When double perovskite Sr2LuBiO6 is calculated with r2SCAN, the volumetric mass density is 7.50 g/cc, the formation energy with respect to competing phases is -55 meV per atom and the cohesive energy (E_coh) is 5.40 eV/atom.
When monoclinic Rb16K7Rh8SnCl48 (space group Cm) is calculated with HSEsol, the calculated energy band gap is 2.59 eV.
As measured, I (Cmce) has a density of 4.93 g/cm³ (rhombic) and a cohesive energy of 1.107 eV per atom (enthalpy of atomization). We ran r²SCAN+rVV10 on orthorhombic I and found that its volumetric mass density is 5.18 g/cc, its formation energy with respect to competing phases is 0 meV per atom and its cohesive energy (E_coh) is 1.45 eV/atom.
We ran r2SCAN on the (100) tetragonal Ag16ScGa7B8S32 surface (space group I-4) (remark: perhaps lowered by a distortion) and found that its surface energy σ is 0.78 J/m².
When an antimony-for-cadmium substitution (Sb_Cd) in monoclinic Mg5CdS6 (space group C2/m) is calculated with the study of a defect in HSE06 (with r²SCAN's lattice and size correction), the HSE06-calculated depth ΔE of the deepest defect level from the closer of E_c and E_v is 0.46 eV.
We ran r2SCAN on orthorhombic LaNi2Al5 (space group Immm) and found that its mean atomic volume is 17.0 A^3/atom.
When a palladium-for-antimony substitution (Pd_Sb) in orthorhombic Sb3AsS6 (space group Pmc2_1) is calculated with the study of a defect (r²SCAN+rVV10, along one configuration coordinate), the full width at half maximum of the defect emission at 300 K is 0.33 eV and the HR factor of the defect is 21.1.
When spinel ZnIn2O4 (space group Fd-3m) is calculated with r²SCAN, of the electrons alone, at long wavelengths, the optical anisotropy Δn is 0.000 and the n is 2.054.
We ran r2SCAN on monoclinic BeSnAsP (space group Cc) and found that its compression modulus is 73 GPa.
When the (114) orthorhombic HfNb2Re surface (space group Immm) is calculated with r2SCAN, the electron work function is 3.75 eV.
We ran the study of adsorption in HSE06 (starting from r²SCAN+rVV10's structures) on the (100) face of anhydrite (CaSO4) (space group Cmcm) and found that its H adsorption energy (HSE06) is 2.26 eV.
We ran r²SCAN+U, scaled to measurement on CaLaMgSbO6 (space group Pc) and found that its Mn²⁺ emission energy (r2SCAN+U) is 1.84 eV.
We ran a fit to the RPA's screening (on r²SCAN's bands) on Sb4Se3S3 (space group Pmc21) and found that its inverse range of the dielectric screening is 1.21 Å⁻¹.
We ran r2SCAN on the (112) surface of VFe2B4 (space group Immm) and found that its electron work function is 4.81 eV.
When cubic ordered Ba0.75Sr0.25O (space group Pm-3m) (temperature: 300) is calculated with PET-MAD, anharmonic (SCPH), static frequency at 300 K, on a structure that the potential relaxed and DFT didn't, the static-limit frequency of the softest q = 0 optical phonon at 300 K from SCPH with a machine-learned force field is 61 cm^-1.
We ran HSE06 on triclinic Ag16Ge7O20(CO4) (space group P1) and found that its calculated energy band gap is 1.57 eV.
When Ca3Ag3Zn8 (space group Immm) is calculated with r²SCAN+rVV10, the calculated energy band gap is 0.00 eV.
We ran the study of adsorption in HSE06 (starting from r²SCAN's structures) on the (112) tetragonal Pd4Se surface (space group P-42_1c) and found that its O adsorption energy (HSE06) is 1.79 eV.
When the (010) monoclinic SrP2 surface (space group P2_1/c) is calculated with the study of adsorption in HSE06+D4 (starting from r²SCAN's structures) (remark: at this coverage), the H* adsorption energy ΔE_ads (hybrid DFT, HSE06+D4) is 0.48 eV.
When rhombohedral BaThN2 (space group R-3m) is calculated with r²SCAN+rVV10, the ΔE_f is -1.46 eV/atom.
When monoclinic Hf5NbC6 (space group C2/m) is calculated with r2SCAN, the mean atomic volume is 12.2 A^3/atom.
When the (010) orthorhombic Sc5As4S surface (space group Immm) is calculated with r2SCAN, the surface energy σ is 0.70 J/m².
We ran r2SCAN on the (111) surface of Ca2Pt2Ga (space group C2/c) and found that its electron work function is 2.66 eV.
We ran r2SCAN on trigonal Cu2CoF9 (space group P-3m1) and found that its volumetric mass density is 3.76 g/cc, its formation energy with respect to competing phases is 32 meV per atom and its cohesive energy (E_coh) is 3.50 eV/atom.
We ran RPBE on the (001) surface of Co3Pd5 (space group P4/mmm) and found that its surface energy σ is 1.14 J/m².
When Zr3Nb6C8 (space group P-31m) is calculated with r2SCAN, the mean atomic volume is 12.5 A^3/atom.
We ran r2SCAN on tennantite (Cu12As4S13) (remark: the magnetic order is undecided) and found that its magnetization M is 0.06 μB/atom.
We ran HSE06 on trigonal AgPt2Se3 (space group P-3m1) and found that its calculated direct band gap is 0.76 eV and its calculated band gap with SOC is 0.56 eV.
Experiment gives LiF (Fm-3m) a shear modulus of 45 GPa and a Young's modulus of 110 GPa. We ran r2SCAN on zinc-blende LiF (space group F-43m) and found that its G-modulus is 22 GPa and its tensile modulus is 58 GPa.
We ran r2SCAN on the (101) tetragonal LiZn12 surface (space group I4/mmm) (remark: on the LiZn4 side of (101), with the saddle 0.21 eV below the gas) and found that its DFT-r2SCAN reaction barrier for H2O dissociation starting from the free molecule and clean surface is 0.00 eV.
When monoclinic Ta2BeSi (space group P2_1/m) is calculated with r2SCAN, the G-modulus is 150 GPa and the tensile modulus is 366 GPa.
When the (231) tetragonal TmAu4 surface (space group I4/m) is calculated with r2SCAN, the electron work function is 4.52 eV.